First-principles data

RhCu2In [P4/mmm], -1.2% uniaxial strain along [001]
functional: r²SCAN
remark: without LO-TO splitting
top optical phonon: 225 cm⁻¹

CaCrMnP2 [I-4m2], under biaxial strain of -1.5% in the (100) plane
functional: PET-OMat-S (machine-learned potential)
remark: without LO-TO splitting
top optical phonon: 404 cm⁻¹

Rh2ZnSi [P4/mmm]
functional: HSE
remark: without LO-TO splitting
top optical phonon: 387 cm⁻¹

ScHfRhZn [P4mm]
functional: PET-OMAD-S (machine-learned potential)
remark: without LO-TO splitting
top optical phonon: 236 cm⁻¹

MgZnPbSnS4 [P2/m], +2.4% uniaxial strain along [010]
functional: GGA-PBEsol
remark: without LO-TO splitting
top optical phonon: 258 cm⁻¹

SrHfO3 [R3c], on the lattice of SrTiO3
functional: r²SCAN
remark: without LO-TO splitting
top optical phonon: 975 cm⁻¹

La5Ag [P4/mmm], under biaxial strain of +1% in the (110) plane
functional: HSE12s
remark: without LO-TO splitting
top optical phonon: 92 cm⁻¹

ordered In2.5Ga0.5S4 [I-4], +2% strain along [110], no Poisson relaxation
functional: GGA-PBEsol
remark: without LO-TO splitting
top optical phonon: 318 cm⁻¹

ordered SrZn1.5Cd0.5O3 [C2], lattice parameters set to Ba2Zn3CdO6 values
functional: GGA-PBEsol
remark: without LO-TO splitting
top optical phonon: 578 cm⁻¹

Sc3ZnGa2 [P4/mmm]
functional: PET-OMat-S (machine-learned potential)
remark: without LO-TO splitting
top optical phonon: 216 cm⁻¹

CdPb3S3Se [Pmmm]
functional: HSE
remark: without LO-TO splitting
top optical phonon: 205 cm⁻¹

La3ScS [Pm-3m]
functional: PET-OMat-S (machine-learned potential)
remark: without LO-TO splitting
top optical phonon: 323 cm⁻¹